hexagonal LiSrP (space group #187), biaxially strained by -1.2% in the (112̄0) plane by LDA => frequency of the lowest Γ-point optical mode (negative values denote imaginary frequencies) 143.2 cm-1
MgGeO₃ ilmenite, biaxially strained by +3% in the (101̄0) plane by r²SCAN => frequency of the lowest Γ-point optical mode (negative values denote imaginary frequencies) 188.1 cm-1
orthorhombic TiW₂Co (space group #44) by MACE-MPA-0 (machine-learned potential) => frequency of the lowest Γ-point optical mode (negative values denote imaginary frequencies) 104.2 cm-1
tetragonal HfS (space group #109) by LDA => frequency of the lowest Γ-point optical mode (negative values denote imaginary frequencies) 130.3 cm-1
cubic MnTiF₆ (space group #225), +1% [111] uniaxial strain by r²SCAN => frequency of the lowest Γ-point optical mode (negative values denote imaginary frequencies) -36.87 cm-1
orthorhombic W₃VCN (space group #44), biaxially strained by +3% in the (010) plane by r²SCAN => frequency of the lowest Γ-point optical mode (negative values denote imaginary frequencies) 71.13 cm-1
rhombohedral MgGeN₂ (space group #160), -0.5% [0001] uniaxial strain by GGA-PBEsol => frequency of the lowest Γ-point optical mode (negative values denote imaginary frequencies) 151.0 cm-1, average lattice thermal conductivity at room temperature 49.21 W m⁻¹ K⁻¹, lattice thermal conductivity perpendicular to the c axis at room temperature 55.68 W m⁻¹ K⁻¹, κ_L along the c axis at room temperature 36.26 W m⁻¹ K⁻¹, isotopically pure lattice thermal conductivity κ_pure at room temperature, averaged over x, y and z 55.53 W m⁻¹ K⁻¹
LiLuC (space group F-43m) by PET-OMAD-S+D3(BJ) (machine-learned potential) => frequency of the lowest Γ-point optical mode (negative values denote imaginary frequencies) 423.9 cm-1, average lattice thermal conductivity at room temperature 22.07 W m⁻¹ K⁻¹, isotopically pure lattice thermal conductivity κ_pure at room temperature, averaged over x, y and z 22.14 W m⁻¹ K⁻¹